First-principles data

Within LAK on r2SCAN geometries, an H atom (of a hydroxyl; nearest O at 1.000 and 1.62 Å; its O has Zn at 1.98 Å (which has 4 O), Zn at 2.03 Å (4 O), In at 2.31 Å (4 O)) at interstitial H (charge -1; as a hydroxyl; nearest metals Zn at 2.5 Å, Ga at 2.6 Å, Zn at 2.6 Å, Ga at 2.8 Å and In at 2.8 Å) in non-crystalline InGaZnO4 formed by cooling at 270 kelvin per picosecond (remark: such values missed their lab check, which had only other elements; a learned potential made the glass; it may ionize in a larger cell; metals trap two of the electrons, and in HSE06 such forms are almost never as stable as charge +1) is found to have a NQCC C_Q for ²H of 0.188 MHz and a η (EFG) of 0.05.